DFT results

La₂Ge₂Te in R3̄m by DFT-PBEsol => shear modulus 26 GPa, Young's modulus 69 GPa
ScFeBi₂O₆ in Pc by r²SCAN+U => shear modulus 41 GPa, Young's modulus 108 GPa
CaBaPCl in R3m by r²SCAN+rVV10 => shear modulus 18.1 GPa, Young's modulus 46.3 GPa
SnIn₃O₆ in Ia3̄ by DFT-r2SCAN => shear modulus 57 GPa, Young's modulus 153 GPa